First-principles data

- tetragonal NaSrTiRuO₆ in I4̄: r2SCAN volume 11.5 Å³/atom
- monoclinic BaCaPtAs₂ in C2/m: r2SCAN energy of formation -1.16 eV/atom
- cubic Co₇Zn in Fm3̄m: r2SCAN shear modulus 67 GPa, Young's modulus 180 GPa
- orthorhombic BaPF in P222₁: r2SCAN energy of formation -2.56 eV/atom